Task: estimate the r2SCAN result for CaZrSb (space group P4/nmm).
Answer: signed distance to the hull of all other phases (positive above) 17 meV atom⁻¹ and electronic DOS g(EF) 0.27 per eV per atom

Task: estimate the r2SCAN result for Ag6PbSnGe6Si2P12 (space group Cm).
Answer: signed distance to the hull of all other phases (positive above) 0 meV atom⁻¹

Q: What does PBEsol give for KNa8V3O3S9 (space group Cc)?
A: The signed distance to the hull of all other phases (positive above) is 6 meV atom⁻¹.

Task: estimate the r2SCAN+D4 result for Bi4Sb2Te3 (space group P-3m1) (remark: with spin-orbit coupling).
Answer: signed distance to the hull of all other phases (positive above) 76 meV atom⁻¹

Q: What does r2SCAN+rVV10 give for Pt2ZrSe4 (space group I41/a) (remark: with spin-orbit coupling)?
A: The signed distance to the hull of all other phases (positive above) is 100 meV atom⁻¹.

Task: estimate the r2SCAN result for YSc2Zr2N5 (space group C2/m).
Answer: signed distance to the hull of all other phases (positive above) 37 meV atom⁻¹ and electronic DOS g(EF) 0.20 per eV per atom

Task: estimate the r2SCAN+U result for Bi2MnTiO6 (space group P1) (remark: with spin-orbit coupling).
Answer: signed distance to the hull of all other phases (positive above) 32 meV atom⁻¹

Q: What does r2SCAN give for YbIr4Ge2P10 (space group C2/m) (remark: with spin-orbit coupling)?
A: The signed distance to the hull of all other phases (positive above) is 49 meV atom⁻¹.

Q: What does HSE06 give for Sr3PtAs2 (space group R-3c)?
A: The signed distance to the hull of all other phases (positive above) is -52 meV atom⁻¹.

Q: What does r2SCAN+rVV10 give for Ga3GeSbAs2 (space group Imm2)?
A: The signed distance to the hull of all other phases (positive above) is 34 meV atom⁻¹ and the cohesion energy is 3.43 eV/atom.

Q: What does r2SCAN give for Ba2Ni2Cu (space group P-3m1)?
A: The signed distance to the hull of all other phases (positive above) is 3 meV atom⁻¹ and the cohesion energy is 3.48 eV/atom.

Q: What does r2SCAN give for Pd4Pt16As5Se11 (space group P1) (remark: with spin-orbit coupling)?
A: The signed distance to the hull of all other phases (positive above) is 41 meV atom⁻¹.

Task: estimate the r2SCAN result for BaZnSnWO6 (space group R3m) (remark: with spin-orbit coupling).
Answer: signed distance to the hull of all other phases (positive above) 121 meV atom⁻¹

Task: estimate the r2SCAN result for ordered Ba0.5Ca0.5SnTeO6 (space group P312).
Answer: signed distance to the hull of all other phases (positive above) -1 meV atom⁻¹

Task: estimate the r2SCAN result for BaPbMnReO6 (space group Imm2) (remark: with spin-orbit coupling).
Answer: signed distance to the hull of all other phases (positive above) 36 meV atom⁻¹

Q: What does r2SCAN+rVV10 give for Ge5P12Se5 (space group Pm)?
A: The signed distance to the hull of all other phases (positive above) is 38 meV atom⁻¹.

Task: estimate the r2SCAN+rVV10 result for PbPdO2 (space group Imma).
Answer: signed distance to the hull of all other phases (positive above) -21 meV atom⁻¹ and electronic DOS g(EF) 0.02 per eV per atom

Q: What does r2SCAN+rVV10 give for Ba2HfTe2Se2 (space group Pbam)?
A: The signed distance to the hull of all other phases (positive above) is 59 meV atom⁻¹.

Task: estimate the r2SCAN+rVV10 result for CaGa2Ge2As2 (space group R-3m).
Answer: signed distance to the hull of all other phases (positive above) -5 meV atom⁻¹

Task: estimate the r2SCAN result for Li2PdH4 (space group Cmce).
Answer: signed distance to the hull of all other phases (positive above) 29 meV atom⁻¹ and electronic DOS g(EF) 0.10 per eV per atom

Q: What does r2SCAN give for ErMgHg2 (space group Fm-3m)?
A: The signed distance to the hull of all other phases (positive above) is -96 meV atom⁻¹ and the electronic DOS g(EF) is 0.30 per eV per atom.

Task: estimate the r2SCAN result for Pd3BH (space group R3c).
Answer: signed distance to the hull of all other phases (positive above) 22 meV atom⁻¹ and electronic DOS g(EF) 0.25 per eV per atom

Q: What does r2SCAN+rVV10 give for CuAsTeSe (space group Pnma) (remark: with spin-orbit coupling)?
A: The signed distance to the hull of all other phases (positive above) is 43 meV atom⁻¹.

Task: estimate the rev-vdW-DF2 result for SrZnOS (space group R3m).
Answer: signed distance to the hull of all other phases (positive above) 24 meV atom⁻¹